Q: What does ωB97M-V//ωB97X-D3(BJ) give for the gas-phase dissociation Nb(vinyl)F4 → NbF4 + C2H3 (remark: not checked against measurements)?
A: The energy required to break the bond at T = 0 K is 2.67 eV.

Task: estimate the ωB97M-V//ωB97X-D3(BJ) result for the RhI2 + O channel of gas-phase RhOI2 dissociation (remark: not checked against measurements; unsure, as CCSD(T) disagrees; a ground state's spin is unsure).
Answer: energy required to break the bond at T = 0 K 3.31 eV

Task: estimate the PBE0-D3(BJ)//ωB97X-D3(BJ) result for VI → V + I (gas phase) (remark: not checked against measurements; includes a large, rough spin-orbit shift; a ground state's spin is unsure).
Answer: energy required to break the bond at T = 0 K 3.42 eV

Task: estimate the PBE0-D3(BJ)//ωB97X-D3(BJ) result for the gas-phase dissociation SiF2(OMe) → SiF(OMe) + F (remark: not checked against measurements).
Answer: energy required to break the bond at T = 0 K 4.49 eV

Task: estimate the ωB97M-V//ωB97X-D3(BJ) result for the gas-phase dissociation GeCl3(NEtMe) → GeCl2(NEtMe) + Cl (remark: not checked against measurements).
Answer: energy required to break the bond at T = 0 K 3.79 eV

Task: estimate the PBE0-D3(BJ)//ωB97X-D3(BJ) result for the gas-phase dissociation CF2=CFCH=CH2 → CH2CCFCF2 + H (parent molecule: 1,1,2-trifluoro-1,3-butadiene) (remark: not checked against measurements).
Answer: energy required to break the bond at T = 0 K 4.29 eV

Q: What does B2GP-PLYP-D3(BJ)//ωB97X-D3(BJ) give for the gas-phase dissociation InH2(NEt2) → InH2 + NEt2 (remark: not checked against measurements)?
A: The energy required to break the bond at T = 0 K is 2.75 eV.

Task: estimate the CCSD(T)//ωB97X-D3(BJ) result for the gas-phase dissociation Mo(CO)2(N2) → Mo(CO)(N2) + CO (remark: not checked against measurements; some of this molecule's thresholds have a large triples correction; a ground state's spin is unsure).
Answer: energy required to break the bond at T = 0 K 2.29 eV

Task: estimate the CCSD(T)//ωB97X-D3(BJ) result for the gas-phase dissociation InF(NH2) → In(NH2) + F (remark: not checked against measurements).
Answer: energy required to break the bond at T = 0 K 3.09 eV

Q: What does PBE0-D3(BJ)//ωB97X-D3(BJ) give for the gas-phase dissociation NHtBu → NtBu + H (parent molecule: tert-butylaminyl radical) (remark: not checked against measurements)?
A: The energy required to break the bond at T = 0 K is 3.56 eV.

Task: estimate the r2SCAN-D4//ωB97X-D3(BJ) result for the HfHF + H channel of gas-phase HfH2F dissociation (remark: not checked against measurements; a structure keeps a stray imaginary mode).
Answer: energy required to break the bond at T = 0 K 3.25 eV

Task: estimate the ωB97M-V//ωB97X-D3(BJ) result for the gas-phase dissociation Ti(OMe)3(SMe) → Ti(OMe)3 + SMe (remark: not checked against measurements).
Answer: energy required to break the bond at T = 0 K 2.71 eV